{"formula": "ZrHf3Si4", "sg": "Pm", "case": "at 2 GPa", "xc": "r2SCAN meta-GGA", "density of states within about 0.2 eV of the Fermi level [states/eV per atom]": 0.207}
{"formula": "AgNiCu₂", "sg": "P4mm, no. 99", "case": "on the lattice of CoNiCu2", "xc": "DFT (PBEsol)", "remark": "doubtful", "density of states within about 0.2 eV of the Fermi level [states/eV per atom]": 0.449}
{"formula": "Pt₄Si₃Ge", "sg": "Pm, no. 6", "case": "+1.5% biaxial strain in the (001) plane", "xc": "r2SCAN meta-GGA", "density of states within about 0.2 eV of the Fermi level [states/eV per atom]": 0.233, "energy relative to the unstrained cell [meV/atom]": 5.465, "mean in-plane stress, positive in tension [GPa]": 3.728}
{"formula": "La₂Mn₂I", "sg": "P-6m2, no. 187", "case": "+1.5% shear strain between [1-100] and [0001]", "xc": "DFT-LDA", "density of states within about 0.2 eV of the Fermi level [states/eV per atom]": 1.018, "energy relative to the unstrained cell [meV/atom]": 0.620, "shear stress [GPa]": 0.558}
{"formula": "YbSi", "sg": "Cmcm, no. 63", "case": "-0.8% uniaxial strain along [100]", "xc": "r2SCAN meta-GGA", "density of states within about 0.2 eV of the Fermi level [states/eV per atom]": 0.329, "mean Fermi velocity [10⁵ m/s]": 3.937, "energy relative to the unstrained cell [meV/atom]": 0.452, "uniaxial stress, positive in tension [GPa]": -0.725}
{"formula": "HfVN₂", "sg": "P4/mmm, no. 123", "xc": "DFT-LDA", "remark": "doubtful", "density of states within about 0.2 eV of the Fermi level [states/eV per atom]": 0.796, "mean Fermi velocity [10⁵ m/s]": 4.205}
{"formula": "SnPb₃CGe₃", "sg": "Cm, no. 8", "xc": "DFT-LDA", "remark": "doubtful", "density of states within about 0.2 eV of the Fermi level [states/eV per atom]": 0.152}
{"formula": "ZnCu₂SnO₄", "sg": "P4mm, no. 99", "xc": "LDA+SOC", "remark": "doubtful", "density of states within about 0.2 eV of the Fermi level [states/eV per atom]": 0.293}
{"formula": "Re₂Al", "sg": "I4/mmm, no. 139", "xc": "AM05", "density of states within about 0.2 eV of the Fermi level [states/eV per atom]": 0.444, "mean Fermi velocity [10⁵ m/s]": 4.899, "Drude plasma energy (mean over directions) [eV]": 4.872, "Drude plasma energy (in the basal plane) [eV]": 5.112, "Drude plasma energy (along c) [eV]": 4.352, "resistivity times mean free path, ρλ (mean over directions) [10⁻¹⁶ Ω m²]": 11.90}
{"formula": "Be₂Ge", "sg": "Fm-3m, no. 225", "case": "+2.25% biaxial strain in the (110) plane, other dimensions held", "xc": "LDA (VWN)", "density of states within about 0.2 eV of the Fermi level [states/eV per atom]": 0.087}
{"formula": "InSn", "sg": "P6₃/mmc, no. 194", "xc": "DFT-LDA", "remark": "doubtful", "density of states within about 0.2 eV of the Fermi level [states/eV per atom]": 0.551, "mean Fermi velocity [10⁵ m/s]": 10.72}
{"formula": "PdNiSi₂", "sg": "P2₁/m, no. 11", "xc": "PW91", "density of states within about 0.2 eV of the Fermi level [states/eV per atom]": 0.330}
{"formula": "Sc₄YN₅", "sg": "I4/mmm, no. 139", "case": "+0.5% uniaxial strain along [001]", "xc": "DFT-LDA", "density of states within about 0.2 eV of the Fermi level [states/eV per atom]": 0.030}
{"formula": "NiSi", "sg": "P63/mmc", "case": "started as wurtzite", "xc": "DFT (PBE)", "density of states within about 0.2 eV of the Fermi level [states/eV per atom]": 0.500, "mean Fermi velocity [10⁵ m/s]": 6.835, "energy relative to the P213 structure [meV/atom]": 382.8}
{"formula": "Pb₂Ga₂Te₅", "sg": "P-3m1, no. 164", "case": "-3% biaxial strain in the (11-20) plane, other dimensions held", "xc": "rev-vdW-DF2", "density of states within about 0.2 eV of the Fermi level [states/eV per atom]": 0.401, "energy relative to the unstrained cell [meV/atom]": 17.41, "mean in-plane stress, positive in tension [GPa]": -3.342}
{"formula": "3C-silver", "xc": "PBE+SOC", "remark": "doubtful", "density of states within about 0.2 eV of the Fermi level [states/eV per atom]": 0.276}
{"formula": "ZnSiSb₂", "sg": "R3m, no. 160", "xc": "revPBE", "density of states within about 0.2 eV of the Fermi level [states/eV per atom]": 0.215, "mean Fermi velocity [10⁵ m/s]": 4.420}
{"formula": "MoReS₄", "sg": "P-6m2, no. 187", "xc": "DFT (PBE)", "density of states within about 0.2 eV of the Fermi level [states/eV per atom]": 0.615}
{"formula": "L21 Cu₂NiSn", "xc": "optB88-vdW", "density of states within about 0.2 eV of the Fermi level [states/eV per atom]": 0.442, "mean Fermi velocity [10⁵ m/s]": 7.289}
{"formula": "GaBNSb", "sg": "Pmm2, no. 25", "xc": "DFT (PBE)", "density of states within about 0.2 eV of the Fermi level [states/eV per atom]": 0.184, "mean Fermi velocity [10⁵ m/s]": 8.235}
{"formula": "SnHgS₂", "sg": "R-3m, no. 166", "xc": "SCAN", "density of states within about 0.2 eV of the Fermi level [states/eV per atom]": 0.312, "mean Fermi velocity [10⁵ m/s]": 5.741}
{"formula": "WMo7", "sg": "P2/m", "case": "+2.4% biaxial strain in the (100) plane", "xc": "DFT-LDA", "density of states within about 0.2 eV of the Fermi level [states/eV per atom]": 0.641, "mean in-plane stress, positive in tension [GPa]": 10.15}
{"formula": "Ca₃NbCAs₂", "sg": "P-6m2, no. 187", "xc": "r2SCAN meta-GGA", "density of states within about 0.2 eV of the Fermi level [states/eV per atom]": 0.560}
{"formula": "ScCd₃C", "sg": "Pm-3m, no. 221", "case": "on the lattice of ScAg3C", "xc": "DFT (PBEsol)", "remark": "doubtful", "density of states within about 0.2 eV of the Fermi level [states/eV per atom]": 0.361}
{"formula": "WMoP₂I₂", "sg": "P-6m2, no. 187", "xc": "PBE+D3(BJ)", "density of states within about 0.2 eV of the Fermi level [states/eV per atom]": 0.569}
{"formula": "ZrPdGe₂", "sg": "Pmc2₁, no. 26", "xc": "DFT (PBE)", "density of states within about 0.2 eV of the Fermi level [states/eV per atom]": 0.505}
{"formula": "SiHfCN", "sg": "P4/mmm", "xc": "DFT (PBE)", "density of states within about 0.2 eV of the Fermi level [states/eV per atom]": 0.156, "mean Fermi velocity [10⁵ m/s]": 11.28}
{"formula": "TiMoGe₂Si₂", "sg": "F222, no. 22", "xc": "r2SCAN meta-GGA", "density of states within about 0.2 eV of the Fermi level [states/eV per atom]": 0.388}
{"formula": "TiNiSi4", "sg": "R-3m", "xc": "DFT-LDA", "density of states within about 0.2 eV of the Fermi level [states/eV per atom]": 0.336}
{"formula": "AuCuSn₂", "sg": "P-3m1, no. 164", "case": "-0.75% uniaxial strain along [1-100]", "xc": "DFT-LDA", "remark": "doubtful: the k-mesh, or the interpolation on it, may be too coarse", "density of states within about 0.2 eV of the Fermi level [states/eV per atom]": 0.343, "mean Fermi velocity [10⁵ m/s]": 10.95}
{"formula": "platinum(II) sulfide (PtS)", "sg": "P6₃/mmc, no. 194", "xc": "DFT (PBE)", "density of states within about 0.2 eV of the Fermi level [states/eV per atom]": 0.554}
{"formula": "BiRuAl2O6", "sg": "R3", "xc": "DFT (PBE)", "density of states within about 0.2 eV of the Fermi level [states/eV per atom]": 0.446, "spin polarisation near the Fermi level [%]": -97.47, "largest spin moment on one atom [μB]": 0.571}